Zr4TaC4 in I4/m / PET-OMAD-S (machine-learned potential) / volume per atom 13.7 A^3/atom
C₁₂H₁₀Cl₂CdN₂O₄ in P1̄ / r2SCAN+D3(BJ) / volume per atom 10.9 A^3/atom
CdGa₄Sb₄Se in R3m, +1.6% biaxial strain in the (0001) plane / r²SCAN / volume per atom 29.6 A^3/atom
YInRu₂O₇ in Imma / HISS (remark: not the ground state) / volume per atom 11.4 A^3/atom